## a free-standing (001) film of 6 cation layers cut from monoclinic (P21/c) ZrO2, 2×1 cell, bare, doped with 2 Al for Zr and 1 O vacancy per 54 Å² cell, dopants in the second cation layer
LDA on r2SCAN+rVV10 geometries results
remark: the same calculation in r2SCAN+rVV10 missed its lab check; the doped film is only metastable with the dopants in the middle
E(Al in the given layer) − E(Al at the film center): -0.399 eV per Al

## isolated slab with 6 metal-atom layers built from bulk P21/c HfO2 in the (-111) orientation, with 2 H2O taken up on each face, doped with 1 Al for Hf and 1 interstitial H per 44 Å² cell, dopants in the second cation layer
LDA on r2SCAN+rVV10 geometries results
remark: the same calculation in r2SCAN+rVV10 missed its lab check
E(Al in the given layer) − E(Al at the film center): -0.177 eV per Al